{"compound": "ordered WVSe1.5Te2.5", "space_group": "P3m1", "system": "on the lattice of W2Mo2Se3Te5", "method": "BLYP", "magnetic moment [μB/atom]": 0.1}
{"compound": "Be2 I1 P1", "space_group": "P3m1", "method": "PBE+D3(BJ)", "hole mass (harmonic mean over directions) [m_e]": 0.506, "shear modulus (Hill average) [GPa]": 25.68, "Young's modulus (Hill average) [GPa]": 63.72, "elastic constant C11 [GPa]": 145.7, "elastic constant C12 [GPa]": 43.44}
{"compound": "Ge1 Si2", "space_group": "P3m1", "system": "-3% uniaxial strain along [0001]", "method": "Tersoff (force field)", "remark": "without LO-TO splitting", "highest zone-center phonon [cm-1]": 531}
{"compound": "Hf1 Mg1 O3", "space_group": "P4mm", "system": "on the lattice of MgTiO3", "method": "r2SCAN", "remark": "doubtful", "hole mass (harmonic mean over directions) [m_e]": 1.459}
{"compound": "PtNiGa2", "space_group": "P4/mmm", "method": "PBEsol", "lattice constant a [Å]": 3.016, "lattice constant c [Å]": 5.851, "density [g/cm³]": 12.27, "mean distance to the nearest neighbour [Å]": 2.553, "shortest distance from Ni to its first shell of neighbours [Å]": 2.518, "longest distance from Ni to its first shell of neighbours [Å]": 2.518}
{"compound": "Ag1 Cl4 Cs2 Li1", "space_group": "P4mm", "method": "PBEsol", "electron effective mass [m_e]": 0.39}
{"compound": "C1 Ga4", "space_group": "P-43m", "system": "at 2 GPa", "method": "RPBE", "density of states within about 0.2 eV of the Fermi level [states/eV per atom]": 0.322}
{"compound": "ordered W0.5Mo0.5S1.75Se0.25", "space_group": "Pm", "system": "-2% uniaxial strain along [010]", "method": "GFN1-xTB (tight binding)", "remark": "doubtful", "electron effective mass [m_e]": 0.92}
{"compound": "ordered SnTe0.5Se0.5", "space_group": "Pmc2_1", "method": "rev-vdW-DF2", "density [g/cm³]": 6.152, "mean distance to the nearest neighbour [Å]": 2.841, "lattice constant a [Å]": 4.335, "lattice constant b [Å]": 4.622, "lattice constant c [Å]": 11.96, "mean distance from the Sn site to its 3 nearest neighbours [Å]": 2.914}
{"compound": "Bi1 Cl6 Na1 Rb2", "space_group": "P4/mmm", "system": "+1% biaxial strain in the (001) plane", "method": "PBE", "strain normal to the (001) plane [%]": -0.555}
{"compound": "Cu1 O3 Sn2", "space_group": "P4/nmm", "method": "PBEsol", "density of states within about 0.4 eV of the Fermi level [states/eV per atom]": 0.212}
{"compound": "Cu4ICl3", "space_group": "P-43m", "system": "-1% biaxial strain in the (111) plane", "method": "PBEsol", "electron effective mass [m_e]": 0.19}
{"compound": "Ni1 Pd1 Te4", "space_group": "P2/m", "system": "+3% biaxial strain in the (001) plane, other dimensions held", "method": "PBE+D3(BJ)", "mean distance to the nearest neighbour [Å]": 2.631, "shortest distance from Pd to its first shell of neighbours [Å]": 2.722, "longest distance from Pd to its first shell of neighbours [Å]": 2.725}
{"compound": "ordered ZnS0.6Se0.4", "space_group": "R3m", "system": "+3% shear strain between [0001] and [1-100]", "method": "PET-OMat-S+D3(BJ) (machine-learned potential)", "energy relative to the unstrained cell [meV/atom]": 1.480, "shear stress [GPa]": 0.765}
{"compound": "Co1 Cu1 Pd1 Sn1", "space_group": "P3m1", "method": "PET-OMat-S (machine-learned potential)", "elastic constant C44 [GPa]": 29.29, "Poisson's ratio (Hill average)": 0.441, "longitudinal speed of sound in a polycrystal [km/s]": 3.660, "transverse speed of sound in a polycrystal [km/s]": 1.190, "elastic Debye temperature [K]": 157.7}
{"compound": "In1 Ni2 Ti1", "space_group": "Fm-3m", "system": "+1.5% biaxial strain in the (001) plane", "method": "LDA", "volume [Å³/atom]": 14}